First-principles data

* Al$_{2}$Co (P4/mmm): mBEEF density of states within about 0.4 eV of the Fermi level 0.414 states/eV per atom
* In3Al2As4Sb (Imm2), (100) surface, 8.5 Å film: HLE16 theoretical band gap 1.5 eV